DFT results

Task: estimate the PET-MAD-S 1.6 (machine-learned potential) result for paraelectric lithium niobate (+3% strain applied along the [1-100] axis).
Answer: energy relative to the unstrained cell 6.236 meV/atom and uniaxial stress, positive in tension 6.283 GPa

Q: What does Tersoff (force field) give for zinc-blende SiGe [F-43m] (+3.38% shear strain between [110] and [001])?
A: The energy relative to the unstrained cell is 5.275 meV/atom and the shear stress is 2.346 GPa.

Task: estimate the PET-OMat-S (machine-learned potential) result for PtSrSb [P-6m2] (+1.5% biaxial strain parallel to (0001), zero out-of-plane strain).
Answer: energy relative to the unstrained cell 7.788 meV/atom and mean in-plane stress, positive in tension 2.926 GPa

Task: estimate the rigid-ion Morse (force field) result for Zn5MgO6 [P-4m2] (-1.5% strain applied along the [100] axis).
Answer: energy relative to the unstrained cell 0.845 meV/atom and uniaxial stress, positive in tension -1.579 GPa